Simulation summary

formula	space group	system	method	remark	result
LaCuO3	R-3c	-	DFT-PBEsol	-	electronic DOS in a window of about ±0.4 eV centered on the Fermi energy 0.260 states/eV per atom
Nb₄ZnAlC₂	P-6m2	N dopant on a C site, 1/8 substitution	DFT-r2SCAN	-	electronic DOS in a window of about ±0.4 eV centered on the Fermi energy 0.435 states/eV per atom
La₂AgAl₇	P4mm	Zn dopant on an Al site (site 4 of 5), 1/28 substitution	DFT-r2SCAN	-	electronic DOS in a window of about ±0.4 eV centered on the Fermi energy 0.304 states/eV per atom
Pt₅Cu₃	R-3m	neutral Pt-site vacancy (site 2 of 3), supercell size: 32 atoms	AM05	-	electronic DOS in a window of about ±0.4 eV centered on the Fermi energy 0.747 states/eV per atom
Sr2TiGaO6	Fm-3m	neutral Sr vacancy, 30-atom cell	HSE12s	-	electronic DOS in a window of about ±0.4 eV centered on the Fermi energy 0.540 states/eV per atom
TiCo	Pm-3m	Pb dopant on a Ti site, 1/16 substitution	DFT-PBEsol	-	electronic DOS in a window of about ±0.4 eV centered on the Fermi energy 1.100 states/eV per atom; DOS spin polarization near EF 9.41 %; max. atomic spin moment ms 0.862 μB
titanium(II) oxide	P-62m	Ce dopant on a Ti site (6-fold site), doped with 5.56% cerium	MGGAC	doubtful: the average over energy may be far from the value at the Fermi level itself, and can even change the other way	electronic DOS in a window of about ±0.4 eV centered on the Fermi energy 0.253 states/eV per atom
CuMn₂Se₄	Fd-3m	-	DFT-r2SCAN	-	electronic DOS in a window of about ±0.4 eV centered on the Fermi energy 0.382 states/eV per atom; DOS spin polarization near EF 88.30 %; max. atomic spin moment ms 3.848 μB
Y₃Au₂Al₃	P31m	Cd dopant on an Au site, 1/6 substitution	DFT-HSE06	-	electronic DOS in a window of about ±0.4 eV centered on the Fermi energy 0.506 states/eV per atom
TiAu₂	I4/mmm	Rh dopant on an Au site, 1/18 substitution	DFT-PBEsol	-	electronic DOS in a window of about ±0.4 eV centered on the Fermi energy 0.627 states/eV per atom; DOS spin polarization near EF 5.35 %; total spin magnetic moment of the cell 0.669 μB; max. atomic spin moment ms 0.231 μB
La₃Fe₂Sn₇	P2/m	-	WC	-	electronic DOS in a window of about ±0.4 eV centered on the Fermi energy 0.725 states/eV per atom; DOS spin polarization near EF -26.53 %; max. atomic spin moment ms 1.509 μB
SrAuSbSe₃	P2₁/m	-	DFT-r2SCAN	-	electronic DOS in a window of about ±0.4 eV centered on the Fermi energy 0.082 states/eV per atom
AsP3	R3m	-	HSE06+D3(BJ)	-	electronic DOS in a window of about ±0.4 eV centered on the Fermi energy 0.111 states/eV per atom
ScCo₂Zn	Cmcm	-	DFT-r2SCAN	doubtful: it relaxed to a cell whose proportions differ from the given one's by over 8%	electronic DOS in a window of about ±0.4 eV centered on the Fermi energy 0.665 states/eV per atom; DOS spin polarization near EF -35.55 %; shear modulus (VRH average) 27.10 GPa; isotropic Young's modulus in the Voigt–Reuss–Hill (VRH) scheme 75.01 GPa; max. atomic spin moment ms 1.423 μB; Hill-averaged Poisson ratio 0.384
Cr3Au5	Cmmm	-	r2SCAN+rVV10	not the ground state	electronic DOS in a window of about ±0.4 eV centered on the Fermi energy 0.580 states/eV per atom; DOS spin polarization near EF 44.28 %; max. atomic spin moment ms 3.974 μB
Ba₃Sc₂ZrO₉	P-3m1	-	OFR2	-	electronic DOS in a window of about ±0.4 eV centered on the Fermi energy 0.811 states/eV per atom